Computed values

At the DFT-LDA level, MnHg2Te3 (manganese mercury telluride) (Cm, monoclinic) shows a lattice constant a of 7.679 Å, a b-axis lattice constant of 4.488 Å, a c-axis length of 10.83 Å, a mass per unit volume of 7.464 g/cm^3, an avg. NN distance r_NN of 2.690 Å and a conventional unit-cell parameter β of 90.05 °.